Computed values

interstitial Ga atom in the vicinity of the a-HfO$_{2}$/a-InGaZn$_{4}$O$_{7}$ interface (4.0 Å into the amorphous InGaZn4O7 from interface 2, bonded to 5 O at charge +3, Fermi level at the VBM of amorphous InGaZn4O7, against α-Ga) was studied in DFT-r2SCAN (remark: one site in one model; includes a wider rearrangement of the stack; not converged with the cell's size; not checked against measurements), where its defect formation energy in charge state +3 equals -6.11 eV.